The band of the Si-O stretch of OH bonded to Si (mixed with the bend of OH bonded to Si; motion of the slab's own bonds; the lower in wavenumber of 2 such; 2 modes per cell) at the reacting site before the step O-SiMe3* + ZrCp(NMe2)3 → O-Zr(C5H5)(NMe2)2* + SiMe3(NMe2) (earlier: SiMe3(NMe2) binds at O-H and loses NMe2 as HNMe2) on (101)-oriented alpha-cristobalite SiO₂ with 4.9 Q3 Si-OH surface sites per nm² (in-plane cell area of 1.6 nm²) was studied in DFT-PBEsol (remark: not checked against measurements), where its infrared intensity (per cell, field normal to the surface) equals 160 km/mol. The etch step (*Ge)2GeBr2 → the surface without it + GeBr2(g) (GeBr2 leaving; once the site has reacted with 1 Br2) on Ge(100)-2×1 with the dangling bond of every dimer atom saturated by one Br (simulation cell of 1.28 nm²) was studied in r2SCAN+rVV10 (remark: includes the strain of a crowded layer; its k-points omit Γ, so the gap may be too wide; one ligand starts as a bridge to another atom; other bonds change too), where its highest occupied level of the slab (after the step, with any gaseous product gone, relative to vacuum) equals -6.14 eV and its lowest unoccupied level of the slab (after the step, with any gaseous product gone, relative to vacuum) equals -5.73 eV. Within B3LYP-D4/C-PCM, the first intermediate in the aqueous cleavage of the Si-Si bond of Si(OH)3-Si(SiH3)(GeH3)2 (a cluster model of SiGe) by F⁻ (3 further explicit waters, etchant at 1 mol/L, associative path; at this point: adduct) is found to have a Si-Si distance (bond to the leaving group) of 2.359 Å, a Si-F distance (new bond) of 1.831 Å and an angle between the new bond and the bond to the leaving group of 87 degrees. The etch step (*N)3SiF + HF(g) + HF(g) → (*N)2SiF2 + *NH + HF(g) (HF breaking the Si-N back bond, with a second HF as the proton's relay) on a-Si₃N₄ surface model with 4.3 NH₂ sites and 4.3 NH sites per nm² (Si center, neighbors before reaction F (1.60 Å), N (1.73 Å), N (1.76 Å) and N (1.78 Å), scission of the 1.78 Å bond, 1.16 nm² cell) was studied in transition-state theory on RPBE//r2SCAN+rVV10 (remark: r2SCAN+rVV10 missed its lab check on barriers; a higher saddle may lie on the way; a proton is already shared or passed in the adsorbed state; its edge-sharing tetrahedra may be unusually reactive; one patch of a glass that a learned potential made; one site of one small amorphous model; the surface is metastable, as it has a lower form), where its log10 of the rate constant of crossing the barrier in s⁻¹ (from the adsorbed state, 25 °C) equals -2.0, its log10 of the rate constant of crossing the barrier in s⁻¹ (from the adsorbed state, 250 °C) equals 4.3 and its log10 of the rate constant of crossing the barrier in s⁻¹ (from the adsorbed state, 600 °C) equals 7.7. Randomly placed Mg atoms on W sites in W [Im3̄m, cubic] (defect-to-lattice-site ratio 6.0:100) was studied in r2SCAN on PBEsol geometries, where its rough share of the projected density of states at the Fermi level (on W) equals 99 % and its rough share of the projected density of states at the Fermi level (on Mg) equals 1 %. Within r2SCAN ΔSCF on r2SCAN+rVV10 geometries, an N atom (bonded to 2 H and C, and to Al of the surface; donating an H bond to O) of intact adsorbed aniline on hydroxylated (0001) surface of α-Al₂O₃ with OH coverages of 5.1 nm⁻² (terminal) and 5.1 nm⁻² (bridging) (at a coverage of 0.73/nm²) (remark: at best metastable, as a reacted form is lower; a bond of the surface opens) is found to have a core-level N 1s binding energy (from the vacuum level of the adsorbate-free surface, calibrated to one measured line) of 406.57 eV. ZrCl₄ on the GaN(0001) surface with three F atoms per four top-layer Ga (non-dissociative adsorption, θ = 0.95 nm⁻²) was studied in RPBE-D3//r2SCAN+rVV10 (remark: not checked against measurements; the slab has an unscreened polarization field; a bond of the surface opens), where its adsorption energy (negative if bound) equals -2.37 eV. Within r2SCAN+rVV10, layered perovskite Sr₅Ti₄O₁₃ (Ruddlesden-Popper) with 1 K in place of Sr and 1 Ta in place of Ti for every 2 formula units (most stable ordering found, fully relaxed to zero stress, space group C2, a ≤ b in the undistorted Ruddlesden-Popper cell) (remark: not checked against measurements) is found to have a lattice constant a of 3.892 Å, a lattice constant b of 3.893 Å, a lattice constant c of 36.350 Å, a volume per formula unit of 275.37 Å³ and a mean bond angle at the anions that join octahedra of 172.3 degrees. N on O's site with added H (charge 0; 6.8 Å into the amorphous InGaZn4O7 from the interface; nearest its centre are H at 1.4 Å, N at 1.4 Å and O at 1.6 Å) in a stack of a-Al₂O₃/a-InGaZn₄O₇ stack was studied in PBEsol on HSE06 geometries (remark: atoms' shifts narrowly missed their lab check; one small model of the interface; includes a wider rearrangement of the stack), where its initial-state O 1s binding-energy shift caused by the defect (one atom 1.6 Å from the defect's centre) equals 0.79 eV, its initial-state Ga 2p binding-energy shift caused by the defect (one atom 2.0 Å from the defect's centre) equals -0.03 eV, its initial-state Zn 2p binding-energy shift caused by the defect (one atom 2.0 Å from the defect's centre) equals 0.14 eV, its initial-state Zn 2p binding-energy shift caused by the defect (one atom 2.1 Å from the defect's centre) equals 0.66 eV, its initial-state O 1s binding-energy shift caused by the defect (one atom 2.6 Å from the defect's centre, the lower in value of 2 sorts there) equals -0.35 eV and its initial-state O 1s binding-energy shift caused by the defect (one atom 2.6 Å from the defect's centre, the higher in value of 2 sorts there) equals 0.07 eV. Within transition-state theory on HSE06-D3(BJ)//r2SCAN+rVV10 with a CCSD(T) cluster correction, the etch step (*Si)2(*SiH)SiH + HCl(g) → (*Si)2SiHCl + *SiH2 (HCl breaking the Si-Si dimer bond; biaxially strained by +2%) on Si(100)-2×1 with the dangling bond of every dimer atom saturated by one H (simulation cell of 1.23 nm²) (remark: r2SCAN+rVV10 missed its lab check on barriers) is found to have a log10 of the rate constant of crossing the barrier in s⁻¹ (from the adsorbed state, 25 °C) of -15.3 and a log10 of the rate constant of crossing the barrier in s⁻¹ (from the adsorbed state, 250 °C) of -3.6. a free-standing (001) film of 10 cation layers cut from rutile (P42/mnm) TiO2 (2×2 cell, with 3 × (O added as a peroxide) on each face per 84 Å² cell) was studied in one-shot HSE06 on r2SCAN+rVV10 orbitals and geometries (remark: not checked against measurements; one-shot gaps come out too wide in this compound; the k-mesh can miss a band edge), where its electron affinity (mean of both faces) equals 3.83 eV and its computed band gap (counting any surface states) equals 3.84 eV. Within HSE06-D3(BJ) on r2SCAN+rVV10 geometries, one HCl molecule on suspended graphene with a pore of one removed hexagon (six atoms) (remark: r2SCAN+rVV10 missed its lab check on the few such cases measured; the molecule can also react with the sheet) is found to have an adsorption energy (in its physisorption well, negative if bound) of -0.252 eV. Within rev-vdW-DF2, the band of the symmetric Hf-N stretch of NH2 bonded to Hf (one mode per cell) at the reacting site after the step N-H* + N-Hf(NH2)3* → (N)2Hf(NH2)2* + NH3 (earlier: HfCl4 binds at N-H and loses Cl as HCl, then NH3 replaces the grafted group's Cl with NH2, releasing HCl (three times)) on AlN(101̄0) fully covered with Al–NH₂ and N–H groups (one adsorbate per top-layer Al or N) (in-plane cell area of 0.9 nm²) (remark: the product may have lower forms; less sure, as it couples to atoms that were held) is found to have a harmonic wavenumber of 561 cm-1. Within r2SCAN-D4//ωB97X-D3(BJ), the removal of CO from gaseous Cr(CO)₄(N₂) to leave Cr(CO)₃(N₂) (remark: not checked against measurements) is found to have a bond dissociation energy at 0 K of 1.80 eV. a KNbO₃(001) thin-film capacitor (polar tetragonal P4mm phase) with Co-terminated CoAl(001) electrodes at zero bias (short circuit) (film of 16 cation layers, bottom termination NbO₂, top termination KO, CsCl-structure CoAl electrodes matched to the film lattice, ideal abrupt interfaces, single-domain, P directed away from the bottom interface) was studied in r2SCAN+rVV10 (remark: not checked against measurements; carriers spilled into the film in r2SCAN+rVV10, so barriers and fields reflect a pinned band edge, not the interface), where its out-of-plane zero-field polarization of the structure in the film's middle equals 30.5 μC/cm² and its electric displacement field in the film's middle equals 29.6 μC/cm². Within DFT-r2SCAN, cleavage on the (110) plane of BeSe [F-43m] (cut between atomic planes 1.83 Å apart, with Be and Se outermost on both sides) is found to have a density of broken bonds of 10.6 per nm² and a longitudinal elastic stiffness along the plane's normal of 164 GPa. The reaction 1/2 O2(g) → O(surface) on Cl-terminated Si₀.₅Ge₀.₅(100)-(2×1) (one Cl per dimer atom) after adsorption of 6.5 O atoms/nm² (surface area of 1.23 nm² per cell) was studied in rev-vdW-DF2//r2SCAN+rVV10 (remark: r2SCAN+rVV10 missed its lab check on metals; a rebuilt layer, which a real surface needn't reach; one random arrangement of the alloy), where its mean reaction energy (from 3.3 per nm² up to this coverage) equals -4.34 eV. The Zr–N complex (Zr_Hf–N_O) in hafnium oxide HfO₂ [Pca2₁, orthorhombic] (charge 0, spin 1/2, on the O site with 3 Hf at a mean 2.10 Å, about C1 symmetry, nucleus: Hf with 1 N at 2.10 Å and 6 O at 2.11 to 2.24 Å, 2.1 Å from the atom with the most spin) was studied in DD-PBE0 on HSE06 geometries (remark: the electron may be partly the host's own), where its net spin on the atom (in its Voronoi cell) equals -0.002 electrons. an extra Y atom in phosphosilicate glass with one P to eight Si (charge +2, Fermi level at mid-gap, mean over cells' lowest sites) was studied in r2SCAN+rVV10 on r2SCAN geometries (remark: not checked against measurements; the glass is a bond-switching model; charge or spin leaves the guest in some cells; an electronic state is unsure), where its solution energy (against bulk Y) equals -1.37 eV and its solution energy (against a free Y atom) equals -5.71 eV. Within HSE06 on r2SCAN+rVV10 geometries, rock salt Al0.67Sc0.33N with Hf on 2.08% of the cation sites and C on 2.08% of the anion sites (stress-free, one quasi-random Al31Sc16HfCN47 cell) (remark: this method missed its lab check) is found to have a computed band gap (counting any defect levels) of 2.13 eV. A Zn atom (neighbours O at 1.83, 1.89 and 1.99 Å; nearest metal Zn at 2.82 Å; 2.47 Å from the defect) at an O vacancy (charge +2; the missing O was bonded to 1 Ga and 3 Zn; nearest metals Zn at 2.0 Å, Zn at 2.5 Å, Zn at 2.8 Å, Zn at 2.8 Å and Ga at 3.0 Å) in a-In–Ga–Zn–O with cation ratio In:Ga:Zn = 1:3:6 was studied in r2SCAN ΔSCF (remark: not checked against measurements; a learned potential made the glass; includes a lasting rearrangement of the glass; without the cell's charged background, about 0.2 eV higher per unit of positive charge), where its core-level Zn 2p binding-energy shift (relative to its element's mean in the defect-free film) equals 1.07 eV. Within DFT-r2SCAN, the C–C complex (C_O–C_O) in ordered Hf₀.₅Zr₀.₅O₂ [Pc, monoclinic] (alloy with ordered site occupancies, energetically preferred defect structure taken separately for each charge) (remark: not checked against measurements) is found to have a lowest principal value of the elastic dipole (positive if it expands the crystal) (charge -2, Fermi level at the valence band top) of -0.4 eV, a middle principal value of the elastic dipole (positive if it expands the crystal) (charge -2, Fermi level at the valence band top) of 8.5 eV and a highest principal value of the elastic dipole (positive if it expands the crystal) (charge -2, Fermi level at the valence band top) of 19.9 eV. Within r2SCAN on r2SCAN+rVV10 geometries, a surface N atom (bonded to 5 Ti, and to Al of the adsorbate; 0.1 Å below the adsorbate-free surface's top heavy atom) beside the adsorbed product of the step AlMe2* → AlMe* + Me* (earlier: AlMe3 monomer dissociates at its bond to Me) on bare TiN(100) surface (at a coverage of 0.86/nm²) (remark: the program warned about the relaxation's electronic state; the product may have lower forms) is found to have a Bader charge of N (ground state) of -2.09 e and a Bader charge of N (with the core hole, counting its charge) of -1.68 e. Within RPBE on rescaled r2SCAN geometries, a free-standing 0.77 nm thick (010) film of rhodium silicide RhSi [Pnma, orthorhombic] (number of atomic layers: 5, T: 300 K, transport axis: [100]) (remark: not checked against measurements; functionals differ widely on its moments) is found to have a ballistic conductance per width (Fermi level shifted by -0.2 eV) of 3.13 G₀/nm, a ballistic conductance per width (Fermi level shifted by -0.1 eV) of 3.95 G₀/nm, a ballistic conductance per width (Fermi level shifted by +0.1 eV) of 3.12 G₀/nm and a ballistic conductance per width (Fermi level shifted by +0.2 eV) of 2.97 G₀/nm. Within DFT-PBEsol, the band of the bend of OH bonded to Ga (the higher in wavenumber of 2 such; one mode per cell) at the reacting site before the step O-GaMe2* + H2O → O-GaMe(OH)* + CH4 (earlier: GaMe3 binds at O-H and loses Me as CH4) on amorphous InGaZnO₄ with 6.9 OH/nm² (in-plane cell area of 1.2 nm²) (remark: such values missed their lab check in r2SCAN+rVV10; one small patch, and a learned potential made the glass; noisy force constants) is found to have a harmonic wavenumber of 1012 cm-1. Within r2SCAN+rVV10//rev-vdW-DF2, tmeda adsorbed on Al-terminated NiAl(100) (tmeda: tetramethylethylenediamine) (remark: the same calculation in rev-vdW-DF2 missed its lab check) is found to have an adsorption energy (negative if bound) of -1.89 eV and a formation energy (against CH4(g), NH3(g) and H2(g)) of 4.60 eV. An O atom (bonded to 3 Ga; 2.66 Å from the defect) at interstitial H (charge -1; as a hydroxyl; nearest metals Ga at 2.4 Å, Ga at 2.5 Å, Ga at 2.6 Å, Ga at 2.6 Å and Ga at 2.9 Å) in amorphous-phase Ga₂O₃ was studied in DFT-r2SCAN (remark: not checked against measurements; a learned potential made the glass; metals trap two of the electrons; includes a lasting rearrangement of the glass; without the cell's charged background, about 0.2 eV higher per unit of positive charge; with the core hole its sign may differ), where its initial-state O 1s binding-energy shift (relative to its element's mean in the defect-free film) equals -0.18 eV and its initial-state O 1s binding-energy shift (relative to the same atom without the defect) equals -0.23 eV. Within harmonic transition-state theory on r2SCAN+rVV10//rev-vdW-DF2, COOH* dissociation to CO₂* + H* at the (100) surface of iridium (remark: the same calculation in rev-vdW-DF2 missed its lab check on barriers) is found to have a log10 of the forward rate constant in s⁻¹ (200 °C) of 2.5, a log10 of the forward rate constant in s⁻¹ (300 °C) of 4.4, a log10 of the forward rate constant in s⁻¹ (400 °C) of 5.6 and a log10 of the backward rate constant in s⁻¹ (300 °C, per site at unit coverages) of 4.4. Within DFT-PBEsol, polar orthorhombic (Pca21) HfO₂ with Ba on 3.12% of the cation sites and W on 3.12% of the cation sites (zero stress, single Hf₃₀BaWO₆₄ SQS, homogeneous polarization switching via the tetragonal phase) (remark: the same calculation in r2SCAN+rVV10 missed its lab check; the tetragonal structure is distorted; real films switch at far lower fields) is found to have an intrinsic coercive field from the path's steepest slope (forward) of 11.4 MV/cm and an intrinsic coercive field from the path's steepest slope (backward) of 14.6 MV/cm. Within DFT-PBEsol, Ruddlesden-Popper Sr₅Ti₄O₁₃ with 1 Ti replaced by Zr per 2 formula units (stress-free, space group P1, the ideal Ruddlesden-Popper cell's axes a ≤ b, single domain at 0 K and fixed strain) (remark: the same calculation in r2SCAN+rVV10 missed its lab check; functionals disagree on whether it's polar; seems to include a switch that may be irreversible; the cell is polar, so this may be a frozen ferroelectric's response) is found to have a permittivity between fields of ±1 MV/cm (along b) of 166, a polarization induced by 1 MV/cm (along b, in the stiffer sense) of 11.69 μC/cm², an energy density stored at 1 MV/cm (along b, in the stiffer sense) of 4.61 J/cm³, a polarization induced by 1 MV/cm (along b, in the softer sense) of 17.62 μC/cm² and an energy density stored at 1 MV/cm (along b, in the softer sense) of 4.60 J/cm³. gaseous CdI2 (name: cadmium diiodide) was studied in G0W0@ωB97X-D3(BJ)//ωB97X-D3(BJ) (remark: not checked against measurements), where its binding energy of occupied level 2 (counted from the highest, with levels of like energy grouped) equals 10.2 eV, its binding energy of occupied level 3 (counted from the highest, with levels of like energy grouped) equals 10.8 eV, its binding energy of occupied level 4 (counted from the highest, with levels of like energy grouped) equals 12.1 eV, its binding energy of occupied level 5 (counted from the highest, with levels of like energy grouped) equals 18.7 eV, its binding energy of occupied level 6 (counted from the highest, with levels of like energy grouped) equals 19.2 eV and its binding energy of occupied level 7 (counted from the highest, with levels of like energy grouped) equals 20.9 eV. Within r2SCAN+rVV10//rev-vdW-DF2, the reaction AlH3(N(CH3)3)* → AlH3* + N(CH3)3* on Mo(110) precovered with 2.3 acac per nm² (1.75 nm² cell, acac: acetylacetonate) (remark: the same calculation in rev-vdW-DF2 missed its lab check on clean surfaces' barriers; the layer has a lower arrangement that the search missed; the clean surface was searched harder than the layer; only an estimate, as no saddle converged; the clean surface's cell may differ in width) is found to have an energy of the transition state less that on the clean surface, both relative to the gas of 0.51 eV.